AFQMC predicts that ordered Sr$_{0.5}$Ca$_{0.5}$O in #123 has an energy of cohesion of 5.317 eV/atom.
r²SCAN gives SrAgO$_2$ in #123 (uniaxial [001] strain of +1.6%) an atomic volume of 15.0 Å^3/atom.
optB88-vdW gives Sr$_2$YAgTe$_4$ in #10 a calculated VBM–CBM gap of 0.49 eV.
r²SCAN gives YMoO$_3$ in #62 (uniaxial [001] strain of -1.2%) (remark: not the ground state) a largest atomic spin magnetic moment of 1.904 Bohr magnetons, an E$_{strain}$ of 0.853 meV/atom and a σ (uniaxial, tension positive) of -1.841 GPa.